| formula | case | theory | remark | mean optical permittivity |
|---|---|---|---|---|
| monoclinic (P21/c) HfO2 with Y on 12.5% of the cation sites and compensating vacancies on 3.12% of the O sites, with the dopants filling adjacent cation planes in turn, normal to the polar phase's b axis | stress-free, Hf28Y4O62 cell | DFT-HSE06 | not checked against measurements | 4.15 |
| ZrO₂ (polar orthorhombic, No. 29) doped with Zn and Mo on 6.25% and 6.25% of the cation sites respectively | fully relaxed Zr₂₈Zn₂Mo₂O₆₄ supercell, one special quasi-random structure | DFT-PBEsol | not checked against measurements | 5.78 |
| polar orthorhombic Hf₀.₂₅Zr₀.₇₅O₂ with Ti substituting for 6.25% of the cations | fully relaxed Zr₂₃Hf₇Ti₂O₆₄ supercell, one special quasi-random structure | DFT-r2SCAN | not checked against measurements | 5.06 |
| Gd,Si-codoped m-Hf₀.₅Zr₀.₅O₂ (P21/c), 12.5% Gd and 6.25% Si per cation site, compensating V_O on 3.12% of O sites | fully relaxed Hf₁₃Zr₁₃Gd₄Si₂O₆₂ supercell, one special quasi-random structure | DFT-r2SCAN | not checked against measurements | 4.45 |
| N,Cl-codoped monoclinic ZrO₂ (P21/c) with N on 1.56% and Cl on 1.56% of anion sites | Zr₃₂O₆₂NCl cell at its equilibrium lattice parameters | DFT (LDA) | not checked against measurements | 5.41 |
| tetragonal (P42/nmc) HfO2 with Y on 6.25% of the cation sites and P on 6.25% of the cation sites | stress-free, one quasi-random Hf28Y2P2O64 cell | DFT-r2SCAN | not checked against measurements; the tetragonal cell is distorted, and is tetragonal only on average | 4.54 |
| Ba/Mo co-doped tetragonal HfO₂ (P42/nmc) with 3.12% Ba and 3.12% Mo on the cation sites | fully relaxed Hf₃₀BaMoO₆₄ supercell, one special quasi-random structure | r²SCAN+rVV10 | not checked against measurements; the tetragonal cell is distorted, and is tetragonal only on average | 4.78 |
| Ga/V co-doped tetragonal ZrO₂ (P42/nmc) with 9.38% Ga and 9.38% V on the cation sites | fully relaxed Zr₂₆Ga₃V₃O₆₄ supercell, one special quasi-random structure | DFT (LDA) | not checked against measurements; the tetragonal cell is distorted, and is tetragonal only on average | 5.71 |
| monoclinic HfO₂, space group P21/c, with Sc on 6.25% and P on 6.25% of cation sites | fully relaxed Hf₂₈Sc₂P₂O₆₄ supercell, one special quasi-random structure | DFT-PBEsol | not checked against measurements | 4.78 |
| polar orthorhombic (Pca21) ZrO2 with Sc on 6.25% of the cation sites and H on 3.12% of the anion sites | stress-free, one quasi-random Zr30Sc2O62H2 cell | r²SCAN+rVV10 | not checked against measurements | 5.05 |
| ZrO₂ (polar orthorhombic, No. 29) doped with Ge and Sn on 3.12% and 3.12% of the cation sites respectively | fully relaxed Zr₃₀GeSnO₆₄ supercell, one special quasi-random structure | DFT-PBEsol | not checked against measurements | 5.48 |
| HfO₂ (polar orthorhombic, No. 29) doped with Si and Ti on 6.25% and 6.25% of the cation sites respectively | fully relaxed Hf₂₈Si₂Ti₂O₆₄ supercell, one special quasi-random structure | DFT-HSE06 | not checked against measurements; the polar phase is strongly distorted; the cell is held, and may deform if free | 4.36 |
| m-Hf₀.₅Zr₀.₅O₂ (space group P21/c) with substitutional Sc at 3.12% of cation sites and F at 1.56% of anion sites | fully relaxed Zr₁₆Hf₁₅ScO₆₃F supercell, one special quasi-random structure | DFT-r2SCAN | not checked against measurements | 4.67 |
| polar orthorhombic (Pca21) ZrO₂ with Na on 6.25% of the cation sites and compensating vacancies on 4.69% of the O sites | fully relaxed Zr₃₀Na₂O₆₁ supercell, one special quasi-random structure | r²SCAN+rVV10 | not checked against measurements | 4.84 |
| Ba/Nb co-doped tetragonal ZrO₂ (P42/nmc) with 6.25% Ba and 12.5% Nb on the cation sites | fully relaxed Zr₂₆Nb₄Ba₂O₆₄ supercell, one special quasi-random structure | DFT-r2SCAN | not checked against measurements; the tetragonal cell is distorted, and is tetragonal only on average; the cell is held, and may deform if free | 5.03 |
| Al/P co-doped tetragonal HfO₂ (P42/nmc) with 3.12% Al and 3.12% P on the cation sites | fully relaxed Hf₃₀AlPO₆₄ supercell, one special quasi-random structure | DFT-HSE06 | not checked against measurements; the tetragonal cell is distorted, and is tetragonal only on average | 4.35 |
| monoclinic Hf₀.₅Zr₀.₅O₂, space group P21/c, with Al on 12.5% and Mo on 6.25% of cation sites | fully relaxed Hf₁₃Zr₁₃Al₄Mo₂O₆₄ supercell, one special quasi-random structure | r²SCAN+rVV10 | not checked against measurements | 4.77 |